Calculated properties

We ran r²SCAN+rVV10 on O3 adsorbed on bare TiN(100) (coverage 0.86 per nm², intact) (remark: at best metastable, as a reacted form is lower in r2SCAN+rVV10) and found that its shortest bond from adsorbate O to surface Ti is 1.88 Å and its largest change in O-O bond length on adsorption is 0.172 Å.
We ran r²SCAN+rVV10 on NO(ads) on clean Ti(0001) (coverage 0.84 per nm², intact) (remark: the slab's magnetism is unchecked; the slab's magnetism is probably much exaggerated; at best metastable, as a reacted form is lower in r2SCAN+rVV10) and found that its shortest bond from adsorbate O to surface Ti is 2.09 Å, its shortest bond from adsorbate N to surface Ti is 1.93 Å and its largest change in N-O bond length on adsorption is 0.277 Å.